Compound	Theory	Remark	Overall diffusion activation energy (migration plus any defect formation) [eV]
diffusion of sulfur in bulk copper	RPBE+D4	the same calculation in r2SCAN missed its lab check	2.06